Sr3La2N4 (C2/m), (31-2) surface plane, top layer La, then Sr3N4 | r²SCAN | specific surface energy: 0.55 J/m^2
RuP2O7 (P-1), (011) surface, ending in half a plane of O over P, half a plane of O and 2 O | r²SCAN | specific surface energy: 0.95 J/m^2
Bi6WO12 (R-3), (11-20) surface plane, top layer Bi, then O and BiO | r²SCAN | specific surface energy: 0.27 J/m^2
Ir2Si (Pnma), (100) surface plane, top layer Ir, then Ir | r²SCAN | specific surface energy: 2.55 J/m^2
NaCuF3 (P21/c), (001) surface plane, top layer Na, then F | r²SCAN | specific surface energy: 0.56 J/m^2
C10H20CaN2O8S2 (P-1), (112) surface plane, top layer O, then H | r2SCAN+rVV10 | specific surface energy: 0.23 J/m^2
Ba3In(BO3)3 (R-3), (10-11) surface plane, top layer a half layer of InO2, then 2 O | r²SCAN | specific surface energy: 1.10 J/m^2
fluorite-type PtSn2 (Fm-3m), (110) surface, ending in half a plane of PtSn2 over PtSn2 | r²SCAN | specific surface energy: 0.67 J/m^2
Ce2N2Se (P-3m1), (01-11) surface plane, top layer N, then Ce | r²SCAN | specific surface energy: 0.70 J/m^2
Fe2P-type Pt2Ge (P-62m), (10-10) surface plane, top layer Pt, then Ge, Pt and Pt2Ge | r²SCAN | specific surface energy: 1.45 J/m^2
C2H7N4NaO2 (Pnma), (010) surface plane, top layer 2 H, then O and H | r2SCAN+rVV10 | specific surface energy: 0.29 J/m^2
Sc2Se3 (C2/m), (010) surface plane, top layer ScSe2, then Sc2Se2 | r²SCAN | specific surface energy: 0.48 J/m^2